La2Pd2SnAs (space group P-6m2) (pressure: 2 GPa) was studied in r2SCAN, where its density of states within about 0.2 eV of the Fermi energy equals 0.471 states/eV per atom. Si3P4 (space group P63/m) was studied in r2SCAN, where its cell volume per atom equals 21.5 Å³ per atom. Within HSE06, Zn2Si (space group P-3m1) is found to have a calculated band gap of 0.00 eV. AgAlSSe (space group I2_12_12_1) was studied in DD-r2SCANH, where its calculated band gap equals 3.19 eV. BaHfN2 (space group I-42d) was studied in r2SCAN (remark: doubtful), where its electron band mass equals 0.84 m₀. ordered In0.5Al0.5Sn (space group P4/mmm) was studied in r2SCAN (remark: doubtful), where its average electron speed at the Fermi level equals 11.11 10⁵ m/s. Within MACE-MPA-0 (machine-learned potential), ZnSc2InN (space group P4/mmm) is found to have a Voigt–Reuss–Hill shear modulus of 57.57 GPa, a modulus of elasticity (Hill average) of 142.3 GPa, a C11 of 186.6 GPa, a C12 of 61.86 GPa, a C13 of 66.00 GPa and a C33 of 93.95 GPa. Mg2CoSn (space group P6_3/mmc) (under uniaxial strain of -2% in the [11-20] direction) was studied in BLYP, where its density of states within about 0.2 eV of the Fermi energy equals 0.535 states/eV per atom. Within PET-OMAD-S (machine-learned potential), NaLi5 (space group P-62m) is found to have a bulk modulus K of 12 GPa. CaAl2Si2-type BaMg2As2 was studied in HSE06 (remark: doubtful: it includes the strain energy of another functional's geometry), where its E_form equals -1.11 eV per atom. Within LDA, CsRbNaP (space group P63mc) is found to have an E_form of -0.31 eV per atom. Ca2AuAs (space group Fm-3m) was studied in MACE-MPA-0 (machine-learned potential), where its cell volume per atom equals 24.1 Å³ per atom.